TcCs2Br6, film with its surfaces parallel to the (110) planes, thickness t ≈ 11 Å (ordered-cell indices), Cl substitution at the outermost Br sites by DFT (PBEsol) → work function 5.28 eV
HfTiMoNi [P4mm], (110) surface, 9.0 Å film by hybrid DFT (HSE06) → work function 4.05 eV
Ga2Y2Mg [P4/mbm], (100)-oriented surface, thickness t = 14.6 Å by DFT (r2SCAN) → work function 3.23 eV
SrBa3 [Cmcm], (001)-oriented surface, thickness t = 10.3 Å by DFT (r2SCAN) → work function 2.43 eV
Ti2Mo2CN [Imm2], (010) surface, 4.2 Å film by DFT (r2SCAN) → work function 3.76 eV
ThSb, film with its surfaces parallel to the (110) planes, about 11 Å thick, with lanthanum in place of the outermost thorium by HISS → work function 3.77 eV
TiV2Mo [Fm-3m], (110) surface, 4.3 Å film by DFT (LDA) → work function 4.00 eV
SnNi2Hf2 [P42/mnm], (100)-oriented surface, thickness t = 7.0 Å by DFT (PBEsol) → work function 3.96 eV
SnZnS2 [P63mc], sheet, 4 layers by r2SCAN+rVV10 (remark: doubtful) → work function 3.38 eV
ScPdIn2, (001) film, about 11 Å thick (on the ordered crystal's own axes), with Al for the outermost In by BEEF-vdW → work function 4.28 eV
SbSe2, Bi substitutional on Se (3-fold site) in a sheet, 1 in every 48 substituted by DFT (PBEsol) (remark: doubtful) → work function 4.86 eV
Al2MnGe [Cmcm], (001)-oriented surface, thickness t = 11.8 Å by HSE12 (remark: doubtful) → work function 4.02 eV
Al4Co3 [R-3m], (0001)-oriented surface, thickness t = 19.2 Å by WC → work function 4.51 eV
Ga2Cu4Au5 [C2/m], (100)-oriented surface, thickness t = 8.6 Å by DFT (PBEsol) → work function 4.68 eV
ZnAgAu2 [P4/mmm], (110)-oriented surface, thickness t = 4.2 Å by r2SCAN+SOC → work function 4.63 eV
Ta7Ir6 [R-3m], (10-11) surface, 13.4 Å film by DFT (PBEsol) → work function 4.62 eV